crystal  space group  method  remark  result
GaBi3O6  P21/c  r2SCAN  -  distance to the convex hull 116 meV atom⁻¹; atomisation energy per atom 4.05 eV per atom; mass per unit volume 9.49 g/cm³; DFT+SOC formation energy -1.237 eV per atom
MoNb4Sb4  I4/m  r2SCAN  -  L* 75; CIELAB a* 2; CIE b* 1; chroma C* 2
Bi2PbF8  C2/m  r2SCAN shifted to the HSE06 gap + SOC  -  direct optical absorption onset E_onset at 1 μm⁻¹ 5.04 eV; calculated absorption onset energy minus bandgap 0.14 eV; direct optical absorption onset E_onset at 10 μm⁻¹ 5.31 eV; direct optical absorption coefficient α at λ = 589 nm 0.00 per μm; maximum theoretical PV efficiency for a 0.5-micrometer-thick absorber (direct absorption only) 0.0 %
VZn3  P4/mmm  r2SCAN  -  minimum V–Zn interatomic distance 2.68 Å; shortest Zn–Zn bond length 2.68 Å
In2PtCa  Cmcm  r2SCAN  -  L* 76; CIELAB a* 5; CIE b* -3; chroma C* 6
C12H15N3S  P-1  r2SCAN+rVV10 shifted to the HSE06 gap  -  direct optical absorption onset E_onset at 1 μm⁻¹ 4.06 eV; calculated absorption onset energy minus bandgap 0.22 eV; direct optical absorption onset E_onset at 10 μm⁻¹ 4.40 eV; direct optical absorption coefficient α at λ = 589 nm 0.00 per μm; maximum theoretical PV efficiency for a 0.5-micrometer-thick absorber (direct absorption only) 0.0 %
SnSr2O2Se2  C2/m  r2SCAN shifted to the HSE06 gap  -  refractive index n for 589 nm light polarised nearly normal to the b–c plane 2.22; RI at 589 nm (10° from the c axis) 2.47; refractive index for 589 nm light polarised parallel to the b-axis 2.55
PaNdN2Se  I4mm  r2SCAN shifted to the HSE06 gap  4f levels left out  calculated absorption onset energy minus bandgap 0.19 eV; direct optical absorption onset E_onset at 10 μm⁻¹ 3.03 eV; direct optical absorption coefficient α at λ = 589 nm 0.00 per μm; maximum theoretical PV efficiency for a 0.5-micrometer-thick absorber (direct absorption only) 9.3 %